Computed values

Calculations on randomly placed N atoms on Rh sites in RhSi in Pnma (6.0 per 100 lattice sites, or 12% of the Rh sites) with PBEsol (remark: many defects may have changed form on relaxing) yield a typical N–N nearest-neighbor distance of 2.87 Å, a typical nearest-neighbor distance from N to Rh of 2.35 Å, a typical nearest-neighbor distance from N to Si of 1.77 Å, a typical Rh–Rh nearest-neighbor distance of 2.83 Å, a typical nearest-neighbor distance from Rh to Si of 2.38 Å and a typical Si–Si nearest-neighbor distance of 2.64 Å.